Simulation summary

[r²SCAN molecular dynamics] bare W(110) surface, one impact of a neutral 50 eV Ar atom, incident along the normal, on a line that passes 0.87 Å from W at the top and 0.84 Å from W 2.1 Å below the top, slab at 0 K, depths below the host's highest atom, negative above it (remark: one trajectory, not a mean): Ek(projectile) at t = 24 fs = 16.76 eV, Ek(projectile) at t = 30.2 fs = 22.80 eV, Ek(projectile) at t = 44.3 fs = 22.32 eV, Ek(projectile) at t = 56.2 fs = 25.92 eV, Ek(projectile) at t = 62 fs = 26.20 eV, Ek(projectile) at t = 73.5 fs = 26.29 eV